First-principles data

Crystal	Space group	Theory	Shear modulus (Hill average) [GPa]	Young's modulus (Hill average) [GPa]	Highest zone-centre vibration of the computed cell [cm⁻¹]	Energy relative to the Imm2 order [meV/atom]	Poisson's ratio (Hill average)	Longitudinal speed of sound in a polycrystal [km/s]
CsBH2F2	P1, triclinic	DFT-PBEsol	5.80	15.19	2356	-20.77	0.309	2.656